Simulation summary

## rhombohedral Au1 Ca1 In1 Pt1 (R3m, no. 160), in the unit cell of SrPtAuIn
r²SCAN+SOC results
density of states within about 0.2 eV of the Fermi level: 0.448 states/eV per atom
mean Fermi velocity: 7.247 10⁵ m/s

## rhombohedral Ge2 Ir1 Sr1 (R-3m, no. 166)
HSE12s results
density of states within about 0.2 eV of the Fermi level: 0.523 states/eV per atom
mean Fermi velocity: 4.797 10⁵ m/s

## orthorhombic Nb1 Ru2 Ta2 W1 (Cmmm, no. 65), external pressure of 15 GPa
r²SCAN+SOC results
density of states within about 0.2 eV of the Fermi level: 0.583 states/eV per atom

## monoclinic C1 Ta1 Zr1 (C2/m, no. 12)
r2SCAN results
density of states within about 0.2 eV of the Fermi level: 0.537 states/eV per atom
Drude plasma energy (mean over directions): 3.292 eV
resistivity times mean free path, ρλ (mean over directions): 17.11 10⁻¹⁶ Ω m²

## tetragonal As2 Co1 La1 Ni1 (I-4m2, no. 119), -1% axial strain in the [001] direction
PBEsol+SOC results
density of states within about 0.2 eV of the Fermi level: 0.865 states/eV per atom
largest spin moment on one atom: 0.440 μB
largest orbital moment on one atom, in size: 0.058 μB

## rhombohedral Fe3 Pt1 (R-3m, no. 166)
PBEsol results
density of states within about 0.2 eV of the Fermi level: 0.927 states/eV per atom
mean Fermi velocity: 3.022 10⁵ m/s
spin polarisation near the Fermi level: -50.90 %
largest spin moment on one atom: 2.766 μB
experiment: Fe3 Pt1 (Cu3Au type, Pm-3m): ordered moment 2.7 μB (for Fe, 4.2 K, atomically ordered)

## orthorhombic Ru1 Ti5 (Cmmm, no. 65)
rev-vdW-DF2 results
density of states within about 0.2 eV of the Fermi level: 1.278 states/eV per atom

## tetragonal Mg1 Sr2 Zn1 (P4/mmm, no. 123)
r2SCAN results
density of states within about 0.2 eV of the Fermi level: 0.729 states/eV per atom
mean Fermi velocity: 4.377 10⁵ m/s
Drude plasma energy (mean over directions): 4.271 eV
Drude plasma energy (in the basal plane): 4.379 eV
Drude plasma energy (along c): 4.046 eV
resistivity times mean free path, ρλ (mean over directions): 16.22 10⁻¹⁶ Ω m²

## monoclinic Ag1 As1 Cl6 Li1 (C2, no. 5)
r²SCAN+SOC results
remark: doubtful: the average over energy may be far from the value at the Fermi level itself, and can even change the other way
density of states within about 0.2 eV of the Fermi level: 0.448 states/eV per atom

## rhombohedral Al3 Sn1 Sr2 (R-3m, no. 166)
HSE06 results
density of states within about 0.2 eV of the Fermi level: 0.357 states/eV per atom

## rhombohedral Hf1 Nb4 (R-3m, no. 166), in the unit cell of TiNb₄
HSE12 results
density of states within about 0.2 eV of the Fermi level: 0.942 states/eV per atom

## trigonal Ag1 Ru1 (P3m1, no. 156), in the unit cell of RuIr
r²SCAN-L results
density of states within about 0.2 eV of the Fermi level: 0.971 states/eV per atom

## hexagonal Al1 Hf1 Ni1 Pd1 (P6₃mc, no. 186)
HSE06 results
density of states within about 0.2 eV of the Fermi level: 0.439 states/eV per atom

## tetragonal Nb1 Rh1 (P4/mmm, no. 123)
HSE06 results
density of states within about 0.2 eV of the Fermi level: 0.686 states/eV per atom
mean Fermi velocity: 7.195 10⁵ m/s

## 1T-HfTe2 (P-3m1), at 0.5 GPa
rev-vdW-DF2 results
density of states within about 0.2 eV of the Fermi level: 0.221 states/eV per atom
mean Fermi velocity: 4.029 10⁵ m/s

## trigonal Al2 Co2 Si1 (P-3m1, no. 164)
HSE06 results
density of states within about 0.2 eV of the Fermi level: 0.426 states/eV per atom
shear modulus (Hill average): 101.7 GPa
Young's modulus (Hill average): 256.9 GPa
elastic constant C11: 311.5 GPa
elastic constant C12: 147.3 GPa
elastic constant C13: 96.67 GPa

## cubic Co1 Ge1 Ir1 Mn1 (F-43m, no. 216), external pressure of 12 GPa
r2SCAN results
density of states within about 0.2 eV of the Fermi level: 0.232 states/eV per atom
mean Fermi velocity: 6.544 10⁵ m/s
spin polarisation near the Fermi level: 92.29 %
largest spin moment on one atom: 3.472 μB

## hexagonal Sn1 Ti2 (P6₃/mmc, no. 194), ε_biax = -3% in the (0001) plane
r2SCAN results
density of states within about 0.2 eV of the Fermi level: 0.467 states/eV per atom
energy relative to the unstrained cell: 34.91 meV/atom
mean in-plane stress, positive in tension: -10.94 GPa

## Pd3Zn (Pm-3m)
HSE06 results
remark: doubtful
density of states within about 0.2 eV of the Fermi level: 0.753 states/eV per atom

## trigonal Co2 Ga2 Ge1 (P-3m1, no. 164)
r²SCAN+rVV10 results
density of states within about 0.2 eV of the Fermi level: 0.626 states/eV per atom

## tetragonal Cu2 Mo1 Ni1 (P4mm, no. 99)
LDA results
remark: doubtful: the average over energy may be far from the value at the Fermi level itself, and can even change the other way
density of states within about 0.2 eV of the Fermi level: 0.648 states/eV per atom

## MgIn (P4/mmm)
PBEsol results
density of states within about 0.2 eV of the Fermi level: 0.379 states/eV per atom
mean Fermi velocity: 13.29 10⁵ m/s

## hexagonal Co2 Cu3 Pt1 (P-6m2, no. 187)
rSCAN results
density of states within about 0.2 eV of the Fermi level: 0.448 states/eV per atom
spin polarisation near the Fermi level: -33.30 %
largest spin moment on one atom: 1.947 μB

## WCdInF6 (P312)
r2SCAN results
remark: doubtful: a missing or small moment may come from starting with too little spin, or none
density of states within about 0.2 eV of the Fermi level: 1.291 states/eV per atom

## CuSn2 (Pnnm), on the lattice of AuSn2
HSE06 results
density of states within about 0.2 eV of the Fermi level: 0.376 states/eV per atom

## orthorhombic C2 Si5 Sn1 (Amm2, no. 38)
PBEsol results
density of states within about 0.2 eV of the Fermi level: 0.229 states/eV per atom

## hexagonal Co2 Ge1 Ni1 Si1 (P-6m2, no. 187)
HSE06 results
density of states within about 0.2 eV of the Fermi level: 0.402 states/eV per atom
shear modulus (Hill average): 74.76 GPa
Young's modulus (Hill average): 200.0 GPa
elastic constant C11: 309.6 GPa
elastic constant C12: 226.5 GPa
elastic constant C13: 99.94 GPa

## tetragonal Co2 Fe1 Ga1 (P4/mmm, no. 123)
PBEsol results
density of states within about 0.2 eV of the Fermi level: 0.442 states/eV per atom
mean Fermi velocity: 3.663 10⁵ m/s
spin polarisation near the Fermi level: 14.42 %
shear modulus (Hill average): 89.72 GPa
Young's modulus (Hill average): 235.5 GPa
elastic constant C11: 353.8 GPa

## Hf2PdAl3 (R-3m)
SCAN results
density of states within about 0.2 eV of the Fermi level: 0.769 states/eV per atom

## Cu3AsTe4 (P-43m), at 0.5 GPa
LAK results
density of states within about 0.2 eV of the Fermi level: 0.447 states/eV per atom

## cubic H1 Sn1 Zr3 (Pm-3m, no. 221), in the unit cell of Ti₃SnH
PBEsol results
density of states within about 0.2 eV of the Fermi level: 0.921 states/eV per atom
Drude plasma energy (mean over directions): 5.699 eV
resistivity times mean free path, ρλ (mean over directions): 6.829 10⁻¹⁶ Ω m²

## monoclinic Al5 Ru1 (P2/m, no. 10)
LDA results
density of states within about 0.2 eV of the Fermi level: 0.406 states/eV per atom